Computed values

Task: estimate the DFT (PBEsol) result for Ba3ZrHf2O9 (P4/mmm).
Answer: isotropic shear modulus μ (Hill approximation) 103.2 GPa, Young's modulus (Voigt–Reuss–Hill average) 256.8 GPa, single-crystal elastic constant C11 336.4 GPa, single-crystal elastic constant C12 82.59 GPa and single-crystal elastic constant C13 82.60 GPa

Task: estimate the DFT (PBEsol) result for Nb2TaP3 (Amm2, No. 38).
Answer: E_form -1.07 eV/atom

Task: estimate the DFT-LDA result for SnPbO2Te (I4mm, No. 107) (lattice fixed to that of PbSnO2Se).
Answer: theoretical band gap 0.00 eV

Q: What does MACE-MPA-0 (machine-learned potential) give for Ga2W (P6_3/mmc, No. 194)?
A: The E_form is 0.52 eV/atom.

Q: What does HSE06+D3(BJ) give for SnGeSi2O8 (Pmmm, No. 47)?
A: The theoretical E_g^dir is 4.271 eV.

Q: What does LAK give for Sn2CuAu (P-3m1, No. 164) ([0001] axis strained by +3%, remaining dimensions unchanged)?
A: The electronic DOS in a window of about ±0.2 eV centered on the Fermi energy is 0.307 states/eV per atom and the mean magnitude of the group velocity on the Fermi surface is 11.80 10⁵ m/s.

Q: What does EAM (force field) give for NiCoFe (I4mm, No. 107)?
A: The volume per atom is 11.2 Å3/atom.

Q: What does DFT (PBE) give for Cd2RbAsS (I-4m2, No. 119)?
A: The unit cell dimension a is 4.694 angstrom, the unit cell dimension c is 14.97 angstrom, the volumetric mass density is 4.200 g/cm^3 and the nearest-neighbor distance averaged over all atoms is 2.695 angstrom.

Task: estimate the PBE+D3 result for ordered In0.75Ga0.25Te (P3m1, No. 156) (-3% (0001) biaxial strain).
Answer: volume per atom 33.7 Å3/atom

Q: What does HSE06 hybrid DFT give for ordered Cd0.5Zn0.5O (P3m1, No. 156)?
A: The theoretical band gap is 1.08 eV.

Task: estimate the PET-OMat-S (machine-learned potential) result for a 2D form of ZrAsBr (-1.2% in-plane uniaxial strain perpendicular to the shortest lattice vector).
Answer: total energy per atom referenced to zero strain 0.935 meV/atom and σ_2D (uniaxial, tensile positive) -0.587 N/m

Q: What does DFT (PBEsol) give for NiRb2F6 (Fm-3m, No. 225)?
A: The E_form is -2.38 eV/atom.

Q: What does MACE-MPA-0 (machine-learned potential) give for FeMnSr2O6 (P4/mmm, No. 123) (-0.8% (100) biaxial strain)?
A: The total energy per atom referenced to zero strain is 1.316 meV/atom and the ⟨σ_∥⟩ (tension positive) is -2.227 GPa.

Task: estimate the WC result for ZrSi5N8 (I-4, No. 82) ([100] axis strained by +1.6%, remaining dimensions unchanged).
Answer: theoretical band gap 2.93 eV

Task: estimate the PW91 result for Ge2N2O (Cmc2_1, No. 36) (+0.5% (001) biaxial strain).
Answer: directionally averaged hole effective mass (harmonic mean) 1.545 m₀

Task: estimate the Stillinger-Weber (force field) result for Zn3HgS2Te2 (P3m1, No. 156).
Answer: frequency of the lowest Γ-point optical mode (negative values denote imaginary frequencies) 23.23 cm⁻¹

Task: estimate the DFT-LDA result for Pb3SnSi (R3m, No. 160).
Answer: volumetric mass density 7.467 g/cm^3, nearest-neighbor distance averaged over all atoms 2.753 angstrom, unit cell dimension a 4.556 angstrom, unit cell dimension c 57.03 angstrom and mean Pb-site bond distance (CN = 4) 2.833 angstrom

Task: estimate the MS2 result for La3ScIn4 (I4mm).
Answer: electronic density of states at the Fermi level N(E_F) 0.961 states/eV per atom

Q: What does PET-OMAD-S (machine-learned potential) give for Ni4B3 (C2/c) (+3% biaxial strain in the (100) plane)?
A: The total energy per atom referenced to zero strain is 14.24 meV/atom and the ⟨σ_∥⟩ (tension positive) is 9.005 GPa.

Q: What does PW91 give for zeta-Mn2N (ε_[001] = +2.4%, uniaxial)?
A: The theoretical band gap is 0.00 eV.

Task: estimate the DFT (PBEsol) result for InAlGaP3 (P3m1, No. 156).
Answer: single-crystal elastic constant C13 42.03 GPa, single-crystal elastic constant C33 153.4 GPa and single-crystal elastic constant C44 36.19 GPa

Q: What does MACE-MPA-0+D3(BJ) (machine-learned potential) give for BiSb3S6 (Cm, No. 8)?
A: The frequency of the lowest Γ-point optical mode (negative values denote imaginary frequencies) is 49.83 cm⁻¹.

Q: What does PBE+D3(BJ) give for ordered Ta0.25Nb0.75S2 (P-6m2, No. 187) (remark: doubtful)?
A: The electronic DOS in a window of about ±0.4 eV centered on the Fermi energy is 0.659 states/eV per atom.

Task: estimate the MS2 result for Ti2PdPtSi4 (Pm) (remark: doubtful).
Answer: electronic DOS in a window of about ±0.2 eV centered on the Fermi energy 0.262 states/eV per atom

Q: What does PET-OMat-S (machine-learned potential) give for B2 CuY?
A: The volume per atom is 20.9 Å3/atom.

Task: estimate the rVV10 result for ordered W0.75Mo0.25Te2 (P-6m2, No. 187).
Answer: volume per atom 26.6 Å3/atom

Task: estimate the MACE-MPA-0 (machine-learned potential) result for NbTiN2 (C2/m, No. 12).
Answer: bulk modulus 282 GPa

Q: What does DFT (PBEsol) give for YInAlN3 (Imm2) (at 16 GPa)?
A: The volume per atom is 11.0 Å3/atom.

Q: What does PET-OMat-S (machine-learned potential) give for ordered RuGe0.25Si0.75 (R3, No. 146)?
A: The volume per atom is 13.6 Å3/atom.

Task: estimate the DFT (PBEsol) result for ordered Ti0.75Zr0.25O2 (I-42m, No. 121).
Answer: volumetric mass density 4.960 g/cm^3, nearest-neighbor distance averaged over all atoms 1.898 angstrom, unit cell dimension a 4.844 angstrom, unit cell dimension c 10.35 angstrom and mean Ti-site bond distance (CN = 4) 1.892 angstrom

Task: estimate the DFT-LDA result for Si5C3Ge2 (I-4m2) (+3% biaxial strain in the (001) plane, other dimensions held).
Answer: electronic DOS in a window of about ±0.2 eV centered on the Fermi energy 0.142 states/eV per atom

Q: What does r2SCAN meta-GGA give for ordered MgS0.5Te0.5 (P4/mmm, No. 123) (at a pressure of 8 GPa)?
A: The ΔV/V is -9.976 %.